With PET-OMAD-S (machine-learned potential), we obtain for orthorhombic ScAl$_{3}$N$_{4}$ in #38 (ε_[010] = -2.4%, uniaxial) an average volume per atom of 11.3 Å³/atom.
With r2SCAN, we obtain for orthorhombic NdGeBi in #63 an average volume per atom of 27.7 Å³/atom.